Simulation summary

r2SCAN gives WPt₃ in Pmmn, No. 59 a density of states within about 0.4 eV of the Fermi level of 0.548 states/eV per atom.

PBEsol predicts that Sr3Ag9Zn2 in Immm has a density of states within about 0.4 eV of the Fermi level of 0.381 states/eV per atom, a shear modulus (Hill average) of 19.70 GPa, a Young's modulus (Hill average) of 53.50 GPa and a Poisson's ratio (Hill average) of 0.358.

SOGGA predicts that the neutral nitrogen self-interstitial in VW₃CN₃ in P3m1, No. 156 (32-site supercell) has a density of states within about 0.4 eV of the Fermi level of 0.336 states/eV per atom.

PBEsol predicts that a neutral B interstitial in Ta4Nb2C3 in P3m1 (36-atom cell) has a density of states within about 0.4 eV of the Fermi level of 0.344 states/eV per atom.

r²SCAN+rVV10 predicts that neutral hydrogen at an interstitial site in CaNi₅ in P6/mmm, No. 191 (36-site supercell) has a density of states within about 0.4 eV of the Fermi level of 0.986 states/eV per atom, a spin polarisation near the Fermi level of -62.64 %, a net spin moment of the cell of 14.66 μB and a largest spin moment on one atom of 0.613 μB.

GAM gives MoAl4 in Cm (remark: doubtful: this method may have relaxed the cell to another structure than the given one) a density of states within about 0.4 eV of the Fermi level of 0.383 states/eV per atom.

WC predicts that substitutional boron on the oxygen site in La₃GaO in Pm3̄m, No. 221 (1 of 8 replaced) has a density of states within about 0.4 eV of the Fermi level of 0.676 states/eV per atom.

r2SCAN gives MnFe₉Pt₂ in P4/mmm, No. 123 a density of states within about 0.4 eV of the Fermi level of 0.736 states/eV per atom, a spin polarisation near the Fermi level of -53.19 % and a largest spin moment on one atom of 3.226 μB.

r2SCAN predicts that Sr2CaMgCu4P4 in C2/m has a density of states within about 0.4 eV of the Fermi level of 0.103 states/eV per atom and an energy of mixing from SrCaCu2P2 and SrMgCu2P2 in the P-3m1 structure of 17.71 meV/atom.

PBEsol gives substitutional zinc on the indium site (site 1 of 5) in Ba₂AgIn₇ in C222, No. 21 (1 of 21 replaced) a density of states within about 0.4 eV of the Fermi level of 0.388 states/eV per atom.

HSE06 predicts that a neutral Zr-on-Zn antisite in Zr2PdZn2 in P4/mbm (30-atom cell) has a density of states within about 0.4 eV of the Fermi level of 0.503 states/eV per atom.

r²SCAN+SOC gives the neutral phosphorus self-interstitial in Zr₄GaPN₂ in P6̄m2, No. 187 (32-site supercell) a density of states within about 0.4 eV of the Fermi level of 0.305 states/eV per atom.

HSE06 predicts that substitutional manganese on the iridium site in IrCo₂Al₃ in P4/mmm, No. 123 (1 of 4 replaced) has a density of states within about 0.4 eV of the Fermi level of 0.261 states/eV per atom, a spin polarisation near the Fermi level of -0.32 %, a net spin moment of the cell of 9.182 μB and a largest spin moment on one atom of 3.869 μB.

r2SCAN gives substitutional mercury on the aluminum site (site 6 of 6) in CoCu₃Al₆ in P3m1, No. 156 (1 of 18 replaced) a density of states within about 0.4 eV of the Fermi level of 0.198 states/eV per atom.

HSE06 gives substitutional carbon on the oxygen site in anti-ThCr2Si2-type La₂BiO₂ (1 of 10 replaced) a density of states within about 0.4 eV of the Fermi level of 0.174 states/eV per atom.

r²SCAN+SOC gives substitutional gallium on the aluminum site (12-fold site) in CaRhAl₅ in P4/mmm, No. 123 (1 of 20 replaced) (remark: doubtful) a density of states within about 0.4 eV of the Fermi level of 0.327 states/eV per atom.